Simulation summary

With r2SCAN meta-GGA, we obtain for RhY4Sb [P2_1/m, monoclinic] a ⟨ε2^inter⟩ (800–2500 nm) of 30. With r2SCAN meta-GGA, we obtain for LaPt5Ga2 [Immm] a ⟨ε2^inter⟩ (800–2500 nm) of 33. Calculations on Ag4Pt [R-3m, rhombohedral] with r2SCAN meta-GGA yield a ⟨ε2^inter⟩ (800–2500 nm) of 28. With r2SCAN meta-GGA, we obtain for LaPtAs [P63/mmc] a ⟨ε2^inter⟩ (800–2500 nm) of 20. With r2SCAN meta-GGA, we obtain for SnCoTh [P-62m, hexagonal] a ⟨ε2^inter⟩ (800–2500 nm) of 28. Calculations on BaCuAgSn2 [I-4m2] with r2SCAN meta-GGA yield a ⟨ε2^inter⟩ (800–2500 nm) of 11. With r2SCAN meta-GGA, we obtain for Au5Zr3 [P4/mmm, tetragonal] a ⟨ε2^inter⟩ (800–2500 nm) of 30. Calculations on LaScCo4B4 [P4/mmm] with r2SCAN meta-GGA yield a ⟨ε2^inter⟩ (800–2500 nm) of 40. With r2SCAN meta-GGA, we obtain for In2MnSc6 [P-62m, hexagonal] a ⟨ε2^inter⟩ (800–2500 nm) of 26. Calculations on Au15Ca2Sb2 [R-3m, rhombohedral] with r2SCAN meta-GGA yield a ⟨ε2^inter⟩ (800–2500 nm) of 48. With r2SCAN meta-GGA, we obtain for Sn4Cu4La3 [Immm, orthorhombic] a ⟨ε2^inter⟩ (800–2500 nm) of 20. With r2SCAN meta-GGA, we obtain for Al3Ni4Li [P4/mmm, tetragonal] a ⟨ε2^inter⟩ (800–2500 nm) of 21. With r2SCAN meta-GGA, we obtain for Y2AgAl8 [P4/mmm] a ⟨ε2^inter⟩ (800–2500 nm) of 31. With r2SCAN meta-GGA, we obtain for CoMnTa [Imma, orthorhombic] a ⟨ε2^inter⟩ (800–2500 nm) of 44. Calculations on Pt9CaBa2 [R-3m, rhombohedral] with r2SCAN meta-GGA yield a ⟨ε2^inter⟩ (800–2500 nm) of 38. Calculations on Al4MoW2Ge2 [C2, monoclinic] with r2SCAN meta-GGA yield a ⟨ε2^inter⟩ (800–2500 nm) of 19. Calculations on Ba2Sr4Sb3F2 [I4/mmm] with r2SCAN+rVV10 yield a ⟨ε2^inter⟩ (800–2500 nm) of 3.3. Calculations on YRhC2 [Amm2] with r2SCAN meta-GGA yield a ⟨ε2^inter⟩ (800–2500 nm) of 12. With r2SCAN meta-GGA, we obtain for Cu3Au8Zn2 [Cmmm] a ⟨ε2^inter⟩ (800–2500 nm) of 40. Calculations on In6Li2Na [Immm, orthorhombic] with r2SCAN meta-GGA yield a ⟨ε2^inter⟩ (800–2500 nm) of 22. With r2SCAN meta-GGA, we obtain for MgAu5Ge [P4/mmm] a ⟨ε2^inter⟩ (800–2500 nm) of 36. With r2SCAN meta-GGA, we obtain for PtPdIrRh [R3m, rhombohedral] a ⟨ε2^inter⟩ (800–2500 nm) of 91. Calculations on AuHf4Si4 [C2/m, monoclinic] with r2SCAN meta-GGA yield a ⟨ε2^inter⟩ (800–2500 nm) of 31. Calculations on Pt2PdRh [P4/mmm, tetragonal] with r2SCAN meta-GGA yield a ⟨ε2^inter⟩ (800–2500 nm) of 76.